First-principles data

PBE0-D3(BJ)/SMD//B3LYP-D4 with no outer waters gives the aqueous conversion of [RuF(OH)(H2O)4]²⁺ (octahedral, triplet) to [RuF(OH)(H2O)4]²⁺ (octahedral, singlet) (remark: not checked against measurements) a standard Gibbs energy change at 25 °C of 42.9 kJ/mol.

r2SCAN+rVV10 gives Ce:Hf0.5Zr0.5O2 in the antipolar Pbca phase, 37.5 cation% Ce (stress-free, Ce12Hf10Zr10O64 SQS supercell, one configuration) a mean Bader charge of Ce of 2.41 e, a mean Bader charge of Hf of 2.73 e, a mean Bader charge of Zr of 2.69 e and a mean Bader charge of O of -1.30 e.

LAK + Boltzmann transport with a constant relaxation time predicts that Rb3Cu8Se6 (C2/m) (r²SCAN geometry, b < c < a setting) (remark: the same calculation in r2SCAN missed its lab check on Hall coefficients for a constant mean free path; so anisotropic that a polycrystal's value can lie far from the mean) has an ordinary weak-field Hall coefficient at 295 K (negative if electron-like) (averaged over directions) of 1.40 ×10⁻¹⁰ m³/C.

r2SCAN+rVV10 predicts that an m-ZrO2 (001) slab in vacuum (P21/c, 6 cation layers) (2 HCl(ads) per side per cell, cell area 27 Å²) (remark: not checked against measurements) has a spacing between cation layers 1 and 2 (counted from the surface, mean of both faces) of 2.648 Å, a spacing between cation layers 2 and 3 (counted from the surface, mean of both faces) of 2.641 Å and a spacing between cation layers 3 and 4 (counted from the surface, mean of both faces) of 2.638 Å.

DFT-PBEsol gives monoclinic (P21/c) Hf0.5Zr0.5O2 with Ti on 6.25% of the cation sites (clamped to the polar phase's (001) plane at -3% biaxial strain, in its own lowest orientation, one quasi-random Hf15Zr15Ti2O64 cell) (remark: not checked against measurements) an energy relative to the polar Pca21 film of -52.8 meV per formula unit.

ωB97M-V/SMD//B3LYP-D4 with 12 explicit outer waters gives the aqueous equilibrium [TaO(OH)3(H2O)2] + NCS⁻ + H⁺ ⇌ [Ta(NCS)(OH)4(H2O)] + H2O (ligand, in any protonation state: thiocyanate) (remark: not checked against measurements, and ωB97M-V/SMD's mean absolute error on binding constants is 1.8 log units) a log10 of the equilibrium constant at 25 °C of 6.1 and a standard Gibbs energy of reaction at 25 °C of -34.8 kJ/mol.

PBE0-D3(BJ)//ωB97X-D3(BJ) gives gaseous FeCl (name: iron monochloride) (remark: not checked against measurements) an anion vertical detachment energy of 1.57 eV.

DD-PBE0 on HSE06 geometries predicts that Al_{Si}–v_{N} in Si2N2O (Cmc21) (charge -1, spin 1/2, about C1 symmetry, nucleus: Si with 1 O at 1.63 Å and 3 N at 1.70 to 1.72 Å, 5.81 Å from the atom with the most spin) (remark: the isotropic part lacks core polarization) has an isotropic ²⁹Si hyperfine coupling a of -24.8 MHz and an axial ²⁹Si hyperfine coupling b (A∥ = a + 2b) of -2.07 MHz.

PBE0-D3(BJ)//ωB97X-D3(BJ) predicts that gas-phase ReO(NH2) fragmentation yielding ReO and NH2 (remark: not checked against measurements; a ground state's spin is unsure; lacks the spin-orbit correction) has a bond dissociation energy at 0 K of 4.25 eV.

r2SCAN+rVV10 predicts that the reaction BH3(g) → BH2* + H* (dissociative adsorption; BH2 goes to the Si atom and H to the Ge atom) at the two atoms of one dimer (bare Si and bare Ge) on clean Si0.5Ge0.5(001)-(2×1) at the in-plane lattice constant of Si (−2.0% strain) (2.36 nm² supercell) (remark: not checked against measurements; one random arrangement of the alloy) has an adsorption energy before reaction (negative if bound) of -1.81 eV and a reaction energy (from the separated reactants to the product) of -1.80 eV.

B2GP-PLYP-D3(BJ)//ωB97X-D3(BJ) gives gaseous CF3Br (name: bromotrifluoromethane) a vertical ionization energy of 11.77 eV.

DD-RSH-CAM gives Ag_{Cd} in wurtzite CdS (P63mc) (remark: a charge may not be stable; a lower state may be missing; this method missed its lab check on levels) a zero phonon line (electron capture at charge 0) of 2.01 eV, a relaxation energy (electron capture at charge 0) of 0.28 eV, a mean phonon energy (electron capture at charge 0) of 30 meV, a lower bound on the Huang Rhys factor (electron capture at charge 0) of 9.5, a classical barrier to nonradiative capture (electron capture at charge 0) of 2.63 eV and an emission peak if radiative (electron capture at charge 0) of 1.73 eV.

rev-vdW-DF2 predicts that the reaction CH3C(N)NC(CH2)O* → CH3C(N)NCCH2* + O* on Cu(111) (remark: this method missed its lab check) has an activation barrier from the adsorbed reactant of 1.41 eV.

RPBE//rev-vdW-DF2 predicts that IrH(PF3)4 adsorbed on the Al/Ir-terminated IrAl(110) surface (remark: the same calculation in rev-vdW-DF2 missed its lab check) has an adsorption energy (negative if bound) of 0.30 eV and a formation energy (against Ir(s), HF(g), PH3(g) and H2(g)) of -5.48 eV.

optB88-vdW//rev-vdW-DF2 gives Zn(C2H5)2* dissociation into Zn(C2H5)* and C2H5* on Cl-precovered Rh(111) (6.0 Cl/nm²) (supercell area of 1.01 nm²) (remark: the same calculation in rev-vdW-DF2 missed its lab check on clean surfaces' barriers) an activation barrier from the adsorbed reactant of 0.08 eV.

harmonic transition-state theory on optB88-vdW//rev-vdW-DF2 predicts that SiIN(C(CH3)(NCH(CH3)2))(CH(CH3)2)* dissociation on Si-terminated CoSi2(111) (forming SiN(C(CH3)(NCH(CH3)2))(CH(CH3)2)* + I*) (remark: the same calculation in rev-vdW-DF2 missed its lab check on barriers) has a log10 of the forward rate constant in s⁻¹ (200 °C) of 5.1, a log10 of the forward rate constant in s⁻¹ (300 °C) of 6.5, a log10 of the forward rate constant in s⁻¹ (400 °C) of 7.5 and a log10 of the backward rate constant in s⁻¹ (300 °C, per site at unit coverages) of 2.7.